Computed values

At the r²SCAN-L level, tetragonal CaNiO2 (space group P4/mmm) (12 GPa) (remark: doubtful) shows a spin polarization near the Fermi level of -41.25 %.

According to MVS, Cr3Fe (space group Cmcm) (-2.4% biaxial strain in the (001) plane, other dimensions held) (remark: doubtful) has a spin polarization near the Fermi level of 41.34 % and a maximum site-projected spin moment of 2.276 μB.